Within r2SCAN meta-GGA, the CuBaO2(001) surface (Cmcm) (outermost layer CuBaO2, subsurface CuBaO2, pattern: 2 of 2 that end so) is found to have a computed surface band gap of 0.74 eV. Nitrogen replacing oxygen (NO) in tetragonal NbLaO4 was studied in r2SCAN with HSE06 band edges (remark: further charges may be stable), where its (2+/3+) thermodynamic transition level above the valence band edge equals 1.34 eV, its (2+/3+) thermodynamic transition level below the conduction band edge equals 4.44 eV, its (0/2+) thermodynamic transition level above the valence band edge equals 1.91 eV, its (0/2+) thermodynamic transition level below the conduction band edge equals 3.87 eV, its acceptor ionization energy (-/0) equals 2.11 eV and its (-/0) thermodynamic transition level below the conduction band edge equals 3.67 eV.